Calculations on KYF4 (P31) with r2SCAN with spin–orbit coupling yield a bandgap (r2SCAN, SOC included) of 7.77 eV.
With r2SCAN shifted to the HSE06 gap, we obtain for ordered Mg$_{0.25}$Zn$_{0.75}$O (#8) a static index of refraction (electronic only) of 1.85, an electronic contribution to the dielectric constant of 3.42, a n(589 nm) of 1.90, a static electronic birefringence of 0.010, a 589 nm birefringence of 0.011 and an Abbe number (ν$_d$) of 17.
Calculations on AcGa intermetallic (#63) with r2SCAN yield an Im ε$_{inter}$ at ħω = 3 eV of 13 and an Im ε$_{inter}$ at ħω = 5 eV of 4.5.
With r2SCAN, we obtain for Nb$_6$PtAg intermetallic (#200) a DOS(E$_F$) of 1.15 per eV per atom.
Calculations on Y3AgGa2 (P4/mmm) with r2SCAN yield an Im ε$_{inter}$ at ħω = 0.5 eV of 29, an Im ε$_{inter}$ at ħω = 0.75 eV of 24, an Im ε$_{inter}$ at ħω = 1 eV of 32, an Im ε$_{inter}$ at ħω = 1.25 eV of 33, an Im ε$_{inter}$ at ħω = 1.5 eV of 32 and an Im ε$_{inter}$ at ħω = 2 eV of 26.
With HSE06, we obtain for Ba2Mn2S5 (C2/m) a theoretical VBM–CBM gap of 0.8 eV.
Calculations on Ti$_2$Pt$_3$Cu$_4$ intermetallic (#12) with r2SCAN yield a shortest Ti–Pt distance of 2.55 Å and a Cu–Cu nearest-neighbor distance of 2.59 Å.
Calculations on Ba$_3$Ir$_4$Ga$_4$ intermetallic (#217) with r2SCAN yield a bare Drude plasma energy of 2.97 eV, a lowest plasmon energy ħω_pl of 11.86 eV, a −Re(ε)/Im(ε) at a wavelength of 633 nm of 0.03, a percentage of solar radiation absorbed by an opaque slab of 49 %, a luminous transmittance T$_{lum}$ for a 10 nm thin film of 37 % and a ⟨ε$_2$^inter⟩ (800–2500 nm) of 28.